{"formula": "monoclinic Si2GeN4", "sg": "P2_1/m, monoclinic", "xc": "DFT (PBE)", "density [g/cc]": 3.881, "mean nearest-neighbour (NN) spacing [Å]": 1.758, "lattice parameter along the a axis [Å]": 7.792, "lattice constant b [Å]": 2.985, "lattice parameter c [Å]": 7.824, "cell angle beta (conventional cell) [°]": 119.7}
{"formula": "monoclinic LuScY2O6", "sg": "Cm, monoclinic", "xc": "DFT (r2SCAN)", "density [g/cc]": 5.822, "mean nearest-neighbour (NN) spacing [Å]": 2.133, "lattice parameter along the a axis [Å]": 12.48, "lattice constant b [Å]": 3.343, "lattice parameter c [Å]": 7.075, "average distance from Sc to its 4 nearest neighbors [Å]": 2.121}
{"formula": "monoclinic Cd2Mg3Zn5Te10", "sg": "Pm, monoclinic", "xc": "DFT (PBEsol)", "density [g/cc]": 5.127, "mean nearest-neighbour (NN) spacing [Å]": 2.679, "lattice parameter along the a axis [Å]": 7.691, "lattice constant b [Å]": 4.422, "lattice parameter c [Å]": 18.29, "cell angle beta (conventional cell) [°]": 98.32}
{"formula": "Mg2La12InPb", "sg": "P1", "xc": "DFT (PBE)", "density [g/cc]": 6.234, "mean nearest-neighbour (NN) spacing [Å]": 3.418, "lattice parameter along the a axis [Å]": 6.838, "lattice constant b [Å]": 7.514, "lattice parameter c [Å]": 11.17, "average distance from In to its 12 nearest neighbors [Å]": 3.589}
{"formula": "Cd6S4TeSe", "sg": "Cm", "xc": "DFT (r2SCAN)", "density [g/cc]": 6.301, "mean nearest-neighbour (NN) spacing [Å]": 2.706, "lattice parameter along the a axis [Å]": 17.33, "lattice constant b [Å]": 3.953, "lattice parameter c [Å]": 7.973, "cell angle beta (conventional cell) [°]": 103.1}
{"formula": "Ge4SnSiN8", "sg": "R3m", "xc": "DFT (PBE)", "density [g/cc]": 6.206, "mean nearest-neighbour (NN) spacing [Å]": 1.919, "lattice parameter along the a axis [Å]": 5.907, "lattice parameter c [Å]": 14.59, "average distance from Si to its 4 nearest neighbors [Å]": 1.841, "average distance from Sn to its 4 nearest neighbors [Å]": 2.119}
{"formula": "orthorhombic Hf2ZrTiWN5", "sg": "Imm2, orthorhombic", "xc": "DFT (r2SCAN)", "density [g/cc]": 11.37, "mean nearest-neighbour (NN) spacing [Å]": 2.192, "lattice parameter along the a axis [Å]": 3.137, "lattice constant b [Å]": 4.448, "lattice parameter c [Å]": 15.70, "average distance from Ti to its 6 nearest neighbors [Å]": 2.186}
{"formula": "trigonal Mg3Zn3TeSe5", "sg": "P31m, trigonal", "xc": "DFT (PBEsol)", "density [g/cc]": 4.345, "mean nearest-neighbour (NN) spacing [Å]": 2.492, "lattice parameter along the a axis [Å]": 7.176, "lattice parameter c [Å]": 6.783, "average distance from Te to its 4 nearest neighbors [Å]": 2.686, "average distance from Se to its 4 nearest neighbors [Å]": 2.512}
{"formula": "trigonal Si4GeC3", "sg": "P3m1, trigonal", "xc": "DFT (LDA)", "density [g/cc]": 3.614, "mean nearest-neighbour (NN) spacing [Å]": 1.933, "lattice parameter along the a axis [Å]": 3.007, "lattice parameter c [Å]": 12.96, "average distance from C to its 4 nearest neighbors [Å]": 1.858, "average distance from Ge to its 4 nearest neighbors [Å]": 2.875}
{"formula": "triclinic Pd4TeSeS6", "sg": "P1, triclinic", "xc": "DFT (PBEsol)", "density [g/cc]": 5.775, "mean nearest-neighbour (NN) spacing [Å]": 2.244, "lattice parameter along the a axis [Å]": 5.568, "lattice constant b [Å]": 5.678, "lattice parameter c [Å]": 7.504, "average distance from Se to its 3 nearest neighbors [Å]": 2.373}
{"formula": "rhombohedral Ta3Co2WMo3", "sg": "R3, rhombohedral", "xc": "DFT (PBE)", "density [g/cc]": 13.34, "mean nearest-neighbour (NN) spacing [Å]": 2.680, "lattice parameter along the a axis [Å]": 7.721, "lattice parameter c [Å]": 8.194, "average distance from W to its 8 nearest neighbors [Å]": 2.719, "average distance from Co to its 8 nearest neighbors [Å]": 2.731}
{"formula": "rhombohedral ScBi2AlO6", "sg": "R3, rhombohedral", "xc": "DFT (PBE)", "density [g/cc]": 7.240, "mean nearest-neighbour (NN) spacing [Å]": 2.052, "lattice parameter along the a axis [Å]": 5.628, "lattice parameter c [Å]": 14.70, "average distance from Bi to its 6 nearest neighbors [Å]": 2.426}
{"formula": "Zr3Cu3PdSi2", "sg": "P-62m", "xc": "DFT (PBEsol)", "density [g/cc]": 7.393, "mean nearest-neighbour (NN) spacing [Å]": 2.506, "lattice parameter along the a axis [Å]": 6.404, "lattice parameter c [Å]": 3.964, "average distance from Cu to its 9 nearest neighbors [Å]": 2.727, "average distance from Pd to its 9 nearest neighbors [Å]": 2.595}
{"formula": "tetragonal ZnCdHg2S4", "sg": "P-42m, tetragonal", "xc": "DFT (PBE)", "density [g/cc]": 5.905, "mean nearest-neighbour (NN) spacing [Å]": 2.454, "lattice parameter along the a axis [Å]": 5.834, "lattice parameter c [Å]": 5.843, "average distance from Hg to its 4 nearest neighbors [Å]": 2.592, "average distance from Zn to its 4 nearest neighbors [Å]": 2.378}
{"formula": "tetragonal SrPbHfTiO6", "sg": "I-4, tetragonal", "xc": "DFT (LDA)", "density [g/cc]": 8.256, "mean nearest-neighbour (NN) spacing [Å]": 2.085, "lattice parameter along the a axis [Å]": 5.568, "lattice parameter c [Å]": 8.008, "average distance from Sr to its 12 nearest neighbors [Å]": 2.806, "average distance from Pb to its 12 nearest neighbors [Å]": 2.808}
{"formula": "SnHf2SiO8", "sg": "Pmmm", "xc": "DFT (PBE)", "density [g/cc]": 7.521, "mean nearest-neighbour (NN) spacing [Å]": 1.982, "lattice parameter along the a axis [Å]": 3.107, "lattice constant b [Å]": 6.650, "lattice parameter c [Å]": 6.752, "average distance from Hf to its 6 nearest neighbors [Å]": 2.067}